r2SCAN+rVV10 gives orthorhombic IrOsSbTeS$_{2}$ (Pca2$_{1}$, #29) (no spin) an enthalpy of formation of -0.4 eV/atom.
r2SCAN+rVV10 predicts that GdAg4Cu4In3Ga4Se16 (P-4) has an enthalpy of formation of -0.6 eV/atom.
DFT (r2SCAN) gives Ba2Hf3O8 (C2/m) an enthalpy of formation of -3.6 eV/atom.
r2SCANh gives rhombohedral La$_{6}$Cu$_{7}$GaO$_{14}$ (R$\bar{3}$, #148) an enthalpy of formation of -2.3 eV/atom.
DFT (r2SCAN) predicts that Zr5Al2C3 (R-3m) has an enthalpy of formation of -0.8 eV/atom.
HSEsol predicts that monoclinic In$_{17}$TaSb$_{6}$S$_{36}$ (Pm, #6) has an enthalpy of formation of -0.6 eV/atom.
DFT (r2SCAN) gives orthorhombic Ni$_{2}$BeB$_{3}$ (Cmcm, #63) an enthalpy of formation of -0.1 eV/atom.
hybrid DFT (HSE06) predicts that tetragonal ordered In$_{0.5}$Al$_{0.5}$Sb (I$\bar{4}$2d, #122) has an enthalpy of formation of -0.3 eV/atom.
DFT (r2SCAN) predicts that CoNi2Al3Si4 (I4/mmm) has an enthalpy of formation of -0.4 eV/atom.
r2SCAN+rVV10 gives tetragonal GaBP$_{2}$ (I$\bar{4}$2d, #122) an enthalpy of formation of -0.4 eV/atom.
DFT (r2SCAN) gives rhombohedral SnVO$_{2}$ (R$\bar{3}$m, #166) an enthalpy of formation of -1.9 eV/atom.
DFT (r2SCAN) predicts that hexagonal ZnS (P6$_{3}$/mmc, #194) has an enthalpy of formation of -0.8 eV/atom. Experimentally, ZnS (zincblende, F-43m) has a formation enthalpy of -205 kJ/mol (298 K).